Calculated properties

| Compound | Symmetry | Functional | Result |
|---|---|---|---|
| ZnSc2SnN4 | Pm | PBEsol | average distance d_avg from Sc to the 4 nearest atoms 2.085 Å |
| Y4ScGa3C4O4 | Pm | r2SCAN | average distance d_avg from Sc to the 4 nearest atoms 2.192 Å; average distance d_avg from Ga to the 4 nearest atoms 2.082 Å |
| Ga2ScIn3N6 | P1 | HSE06 | average distance d_avg from Sc to the 4 nearest atoms 2.094 Å |
| Y4Sc3GaC4O4 | Pm | r2SCAN | average distance d_avg from Sc to the 4 nearest atoms 2.202 Å; average distance d_avg from Ga to the 4 nearest atoms 2.119 Å |
| Sc2Nb3C4 | C2/m | r2SCAN | average distance d_avg from Sc to the 4 nearest atoms 2.281 Å |